Simulation summary

Experimentally, AlP (F-43m) has a formation enthalpy of -39.8 kcal/mol (298 K). When zinc blende AlP is calculated with DFT (PBEsol), the formation energy is -0.58 eV/atom.

When InGa$_2$Al$_2$P$_5$ (#160) is calculated with PET-OMat-S+D3(BJ) (machine-learned potential), the formation energy is -0.41 eV/atom.